Computed values

Rh2ZnTi [#123] / PET-OMAD-S (machine-learned potential) (remark: doubtful: the cell and its end members may not have kept one structure) / energy relative to the composition-weighted average of TiRh3 and TiZn3 in their Pm-3m forms: -217.4 meV per atom